Crystal, Case, Method, Remark, Mean effective charge of a metal cation over its polar off-centre shift [e]
single-layer SnS-type SnSiS2 with upper Si/S and lower Sn/S atoms, energy-minimized from a polar starting model, DFT-r2SCAN, not checked against measurements; another form is lower than the polar one, 3.8